Task: estimate the r²SCAN molecular dynamics result for the recoil ejection of HfF from the surface of (1̄11) surface of monoclinic HfO₂, hydroxylated with 2.3 terminal and 2.3 bridging OH groups per nm², after exchange of OH for F at 3.1 per nm² (outward-normal kick to the whole HfF group incl. shared ligands, 6 Hf-O and 1 F-Hf bonds to the surface, Hf 2.66 Å below the highest atom, 1.31 nm² cell, 0 K, one trajectory, 22.49 eV recoil, departing fragment = kicked atoms plus ligands that stayed on them, minus any that broke away) (remark: may be off, as the trajectory didn't conserve energy well).
Answer: normal kinetic energy of the departing fragment at 100.3 fs 6.82 eV, normal kinetic energy of the departing fragment at 121.3 fs 4.91 eV, normal kinetic energy of the departing fragment at 145.3 fs 3.59 eV, normal kinetic energy of the departing fragment at 173.8 fs 3.04 eV, normal kinetic energy of the departing fragment at 200.8 fs 3.51 eV and normal kinetic energy of the departing fragment at 229.3 fs 3.07 eV